Calculated properties

* DyGaO3 [Pnma], (120) surface: r2SCAN+U specific surface energy 1.59 J/m^2
* TaMnCo4(331) surface [F-43m]: r²SCAN specific surface energy 2.77 J/m^2
* AgInI4(021) surface [P2/c]: r2SCAN+rVV10 specific surface energy 0.23 J/m^2
* RbCu2S3 [Cmcm], (150) surface: r²SCAN specific surface energy 0.36 J/m^2
* chalcopyrite CuBSe2(110) surface: r²SCAN specific surface energy 0.28 J/m^2
* LuAlO3 [Pnma], (001) surface: r²SCAN specific surface energy 1.88 J/m^2
* ScIn(110) surface [P4/mmm]: r²SCAN specific surface energy 1.09 J/m^2
* ordered Hf0.25Ti0.75O2(11-3) surface [P2/c]: r2SCAN+U specific surface energy 1.13 J/m^2
* BaNiH4 [Cmcm], (010) surface, no spin: r²SCAN specific surface energy 0.37 J/m^2
* Al2Si2O7 [C2/c], (11-1) surface: r2SCAN+rVV10 specific surface energy 1.26 J/m^2
* Zn3Te2Se(010) surface [Cc]: r2SCAN+rVV10 specific surface energy 0.46 J/m^2
* Al2BiSb [I-42d], (102) surface: r2SCAN+rVV10 specific surface energy 0.67 J/m^2
* MgRuSn4(100) surface [I4/mcm]: r2SCAN+rVV10 specific surface energy 0.98 J/m^2
* TiV5 [C2/m], (111) surface: r²SCAN specific surface energy 2.53 J/m^2
* Sc3CuGa2(11-21) surface [P-3m1]: r²SCAN (remark: perhaps lowered by a distortion) specific surface energy 1.42 J/m^2
* Th2OsSn(331) surface [Fm-3m]: r2SCAN+rVV10 (remark: perhaps lowered by a distortion) specific surface energy 0.43 J/m^2